First-principles data

(110)-oriented silicon with hydrogen surface termination outside the reaction site, band of the Si-H stretch of SiH bonded to two Cl and Ge (one mode per cell) at the reacting site after the step SiHCl3(g) → SiHCl2* + Cl* (at two bonded surface atoms (bare Ge and bare Ge)), 1.3 nm² supercell / r2SCAN+rVV10 (remark: not checked against measurements; the product may have lower forms) / integrated IR absorption intensity per cell, polarised along the surface normal: 0.0 km/mol
Si0.5Ge0.5(100) with every dimer's Si capped by OH and its Ge by H, the OH groups on alternate sides of the row, band of the Si-O stretch of O bonded to Hf and Si (mixed with the symmetric N-C stretch of CH3 bonded to N; Hf-O stretch of O bonded to Hf and Si; one mode per cell) at the reacting site after the step O-H* + Hf(NMe2)4 → O-Hf(NMe2)3* + HNMe2, 1.2 nm² supercell / r2SCAN+rVV10 (remark: not checked against measurements; one random arrangement of the alloy; the product may have lower forms) / integrated IR absorption intensity per cell, polarised along the surface normal: 150 km/mol
low-cristobalite SiO2(101) (single-silanol coverage: 4.9 nm⁻²), band of the symmetric In-C stretch of CH3 bonded to In (one mode per cell) at the reacting site after the step Hf-O-H* + InMe3 → Hf-O-InMe2* + CH4 (earlier: HfCl4 binds at O-H and loses Cl as HCl, then H2O replaces the grafted group's Cl with OH, releasing HCl (three times)), 1.6 nm² supercell / DFT (PBEsol) (remark: not checked against measurements; noisy force constants; the product may have lower forms; rough, from few k-points) / in-plane infrared intensity I_x + I_y per cell: 18 km/mol
AlN(10-10) slab with a single H adsorbed on every top-layer N and a single NH2 on every top-layer Al, band of the bend of NH bonded to three Al (the 3rd highest in wavenumber of 3 such; 2 modes per cell) at the reacting site after the step N-H* + N-Hf(NH2)3* → (N)2Hf(NH2)2* + NH3 (earlier: HfCl4 binds at N-H and loses Cl as HCl, then NH3 replaces the grafted group's Cl with NH2, releasing HCl (three times)), 0.9 nm² supercell / rev-vdW-DF2 (remark: not checked against measurements; the product may have lower forms) / integrated IR absorption intensity per cell, polarised along the surface normal: 40 km/mol
a-InGaZnO4 terminated by OH at an areal density of 6.9 nm⁻², band of the symmetric Ga-C stretch of CH3 bonded to Ga (one mode per cell) at the reacting site before the step O-GaMe2* + H2O → O-GaMe(OH)* + CH4 (earlier: GaMe3 binds at O-H and loses Me as CH4), 1.2 nm² supercell / DFT (PBEsol) (remark: not checked against measurements; one small patch, and a learned potential made the glass; noisy force constants) / integrated IR absorption intensity per cell, polarised along the surface normal: 18 km/mol
Mo(110) with no preadsorbed species, band of the antisymmetric deformation of CH3 bonded to N (the lower in wavenumber of 2 such; 2 modes per cell) at the reacting site after the step SiMe3(NMe2) → SiMe3* + NMe2*, 1.1 nm² supercell / r2SCAN+rVV10 (remark: not checked against measurements; the product may have lower forms) / integrated IR absorption intensity per cell, polarised along the surface normal: 0.0 km/mol
ZnO(0001) (wurtzite, hydroxylated, bridging OH 5.6/nm²), band of the antisymmetric Si-C stretch of CH3 bonded to Si (mixed with the rock of CH3 bonded to Si; 2 modes per cell) at the reacting site after the step O-H* + SiMe3(NMe2) → O-SiMe3* + HNMe2, 1.1 nm² supercell / rev-vdW-DF2 (remark: not checked against measurements; the slab has an unscreened polarization field; the product may have lower forms) / integrated IR absorption intensity per cell, polarised along the surface normal: 0.4 km/mol
β-Si3N4(0001) with 6.0 NH2 and 6.0 NH per nm², band of the N-H stretch of weakly hydrogen-bonded NH bonded to two Si (2 modes per cell) at the reacting site before the step Ru(chd)(CO)3 → Ru(chd)(CO)2* + CO (chd = 1,3-cyclohexadiene), 1.5 nm² cell / DFT (PBEsol) (remark: not checked against measurements; rough, from few k-points) / in-plane infrared intensity I_x + I_y per cell: 860 km/mol
dimerized Ge(100) slab (2×1 reconstruction, one terminal H per dimer atom), band of the Ge-N stretch of N bonded to two C and Ge (mixed with the symmetric N-C stretch of CH3 bonded to N; one mode per cell) at the reacting site after the step Ge-H* + SiMe3(NMe2) → Ge-NMe2* + SiHMe3, 1.3 nm² supercell / DFT (PBEsol) (remark: not checked against measurements; the product may have lower forms; rough, from few k-points) / in-plane infrared intensity I_x + I_y per cell: 17 km/mol
hydroxylated monoclinic HfO2(-111), with 2.3 terminal OH and 2.3 bridging OH per nm², band of the O-H stretch of OH bonded to Hf (one mode per cell) at the reacting site before the step O-H* + SiH3(NSi2H6) → O-SiH3* + disilazane, 1.3 nm² cell / rev-vdW-DF2 (remark: not checked against measurements) / integrated IR absorption intensity per cell, polarised along the surface normal: 12 km/mol
Ru(0001) with no preadsorbed species, band of the Ru-O stretch of O bonded to Ru (one mode per cell) at the reacting site after the step RuO4 → RuO3* + O*, 1.0 nm² supercell / rev-vdW-DF2 (remark: not checked against measurements; the product may have lower forms) / integrated IR absorption intensity per cell, polarised along the surface normal: 67 km/mol
hydroxylated monoclinic ZrO2(-111), with 4.5 bridging OH per nm², band of the bend of OH bonded to Hf and Zr (mixed with the bend of OH bonded to Zr; the 3rd highest in wavenumber of 3 such; one mode per cell) at the reacting site after the step O-HfCl3* + H2O → O-HfCl2(OH)* + HCl (earlier: HfCl4 binds at O-H and loses Cl as HCl), 1.3 nm² cell / DFT (PBEsol) (remark: not checked against measurements; the product may have lower forms; rough, from few k-points) / in-plane infrared intensity I_x + I_y per cell: 110 km/mol
a-Al2O3 terminated by OH at an areal density of 7.2 nm⁻², band of the bend of OH bonded to two Al (the highest in wavenumber of 4 such; one mode per cell) at the reacting site after the step O-H* + HfCl4 → O-HfCl3* + HCl, 1.1 nm² supercell / DFT (PBEsol) (remark: not checked against measurements; one small patch, and a learned potential made the glass; other bonds also changed, which the equation doesn't show; the product may have lower forms; rough, from few k-points) / in-plane infrared intensity I_x + I_y per cell: 210 km/mol
Ir(111) with no preadsorbed species, band of the bend of CH bonded to two C, Ir and Pt (mixed with the C-C stretch of CH bonded to two C and Pt; C-C stretch of CH2 bonded to C and Ir; the 3rd highest in wavenumber of 5 such; one mode per cell) at the reacting site after the step Pt(MeCp)Me3 → C9H15Pt* + H* (Pt(MeCp)Me3 dissociates at a C-H bond of the ring's methyl), 1.0 nm² supercell / rev-vdW-DF2 (remark: not checked against measurements; the product may have lower forms) / integrated IR absorption intensity per cell, polarised along the surface normal: 0.5 km/mol
bare Au(111), band of the rock of CH3 bonded to N (the 3rd highest in wavenumber of 4 such; one mode per cell) at the reacting site after the step SiMe3(NMe2) → SiMe3* + NMe2*, 1.2 nm² cell / DFT (PBEsol) (remark: not checked against measurements; the real surface's full reconstruction is left out; the product may have lower forms) / integrated IR absorption intensity per cell, polarised along the surface normal: 0.0 km/mol
ZB ZnS(110) at a coverage of 1 H2S per top-layer Zn (2/3 as H2S*, 1/3 as SH* + H*), band of the antisymmetric Si-C stretch of CH3 bonded to Si (mixed with the rock of CH3 bonded to Si; one mode per cell) at the reacting site after the step S-H* + SiMe3(NMe2) → S-SiMe3* + HNMe2, 1.2 nm² supercell / r2SCAN+rVV10 (remark: not checked against measurements; the product may have lower forms) / integrated IR absorption intensity per cell, polarised along the surface normal: 0.0 km/mol